First-principles data

According to r2SCAN meta-GGA, tetragonal Pt5InSi (space group P4/mmm) (remark: without LO-TO splitting) has a highest Γ-point phonon frequency of 366 cm⁻¹.